r²SCAN-L run on CrPdPt₂ (space group P4/mmm, no. 123) finished: net moment = 0.7 μB per atom
SevenNet-l3i5 (machine-learned potential) run on Cs₃RbBr₄F₄ (space group Amm2, no. 38) finished: energy of formation = -1.9 eV per atom
Stillinger-Weber (force field) run on Hg₂Zn₈S₂Te₃Se₅ (space group C2, no. 5) finished: volume = 25 Å³ per atom
HSE06 run on NaMg₂AlS₄ (space group I4̄2m, no. 121), (100) surface, 6.0 Å thick finished: mean distance to the nearest neighbour = 2.356 Å, distance between the film's outermost nuclei = 5.475 Å, shortest distance between two atoms = 2.195 Å
PBEsol run on HfCo₃Al₂ (space group P3̄m1, no. 164), neutral Co vacancy defect (Vac_Co) (next to 4 Al and 4 Hf), 36-atom supercell, referenced to the pure elements finished: defect formation energy = 0.7 eV
PBEsol run on AuAgS₄ (space group P2/c, no. 13) (remark: doubtful: it relaxed to a cell whose proportions differ from the given one's by over 8%) finished: onset of strong absorption (10 per μm) = 0.894 eV, reflectance at 589 nm = 34.03 %, refractive index at 589 nm = 2.627, extinction coefficient at 589 nm = 1.665, refractive index at 193 nm = 1.817, extinction coefficient at 193 nm = 1.686
optPBE-vdW run on HfSnS₄ (space group C2/m, no. 12), Bi incorporated on the Sn sublattice (Bi_Sn), 1 of 6 replaced (remark: doubtful: it includes the strain energy of another functional's geometry) finished: substitution energy = 0.8 eV
PBEsol run on Mg₃ZrIr₄ (space group P4/mmm, no. 123), neutral Zr vacancy defect (Vac_Zr), 32-atom supercell, referenced to the pure elements finished: defect formation energy = 6.3 eV
HSEsol run on IrWO5 (space group Amm2) finished: density of states within about 0.4 eV of the Fermi level = 0.184 states/eV per atom
LDA run on Ti₂SnO₆ (space group P3̄1m, no. 162) finished: calculated widest gap near the Fermi level = 1.752 eV, calculated gap between filled and empty levels = 1.752 eV
r2SCAN run on Mg₂PdAl (space group P6₃/mmc, no. 194), (112̄0) surface, 10.9 Å thick finished: mean distance to the nearest neighbour = 2.649 Å, distance between the film's outermost nuclei = 9.034 Å, shortest distance between two atoms = 2.406 Å
HISS run on SrHN (space group Cmcm, no. 63), (001) surface, 10.8 Å thick (remark: doubtful: it includes the strain energy of another functional's geometry) finished: surface energy = 0.3 J/m²
HISS run on GaGeSe (space group R-3m) finished: calculated smallest direct gap = 1.398 eV, hole mass (harmonic mean over directions) = 0.262 m_e
r²SCAN+rVV10 run on TiCrMnAl (space group F-43m), (110) surface, 8.4 Å film (remark: doubtful: it includes the strain energy of another functional's geometry) finished: surface energy = 2.2 J/m²
r2SCAN run on kesterite Cu₂ZnGeS₄, Si incorporated on the Zn sublattice (Si_Zn), 1 of 5 replaced finished: lattice constant a = 5.321 Å, lattice constant c = 10.62 Å, mean distance from the doped site to its 4 nearest neighbours = 2.159 Å, change in volume per atom = 1.472 %
r²SCAN+D3(BJ) run on ordered In₀.₅Ga₀.₅Se (space group C2/m, no. 12) finished: energy of formation = -0.6 eV per atom
PBEsol run on ZnIr₂Sn₂ (space group P3̄m1, no. 164), (112̄0) surface, 8.7 Å thick finished: density of states within about 0.2 eV of the Fermi level = 0.510 states/eV per atom
HSE06 run on Rh₂ZnGe (space group Fm3̄m, no. 225), (110) surface, 10.6 Å thick finished: calculated band gap = 0.0 eV
HSE06 run on MoRu₂Co (space group P6̄m2, no. 187), (112̄0) surface, 4.0 Å thick finished: calculated band gap = 0.0 eV
r²SCAN+D3(BJ) run on PtNb₂S₆ (space group C2/m, no. 12) finished: mean spacing of the layers = 5.826 Å
HSE06 run on ZrNbMn4 (space group P-3m1), (10-10) surface, 4.2 Å film finished: calculated band gap = 0.0 eV
PBEsol run on Ti₃Si₅C₈ (space group R3m, no. 160) finished: lattice constant a = 3.144 Å, lattice constant c = 63.08 Å
PBEsol run on Sr3IrO6 (space group R-3) (remark: not the ground state; doubtful: two programs disagree under PBEsol) finished: largest spin moment on one atom = 1.311 μB
vdW-DF2 run on ZrIBr₂ (space group Cmcm, no. 63) finished: energy of formation = -1.6 eV per atom